{"compound": "SnVWMoS8", "space_group": "Cm", "method": "HSEsol", "remark": "doubtful: it includes the strain energy of another functional's geometry", "mixing energy relative to W2VSnS8 and Mo2VSnS8 in the Imm2 structure [meV/atom]": -1.577}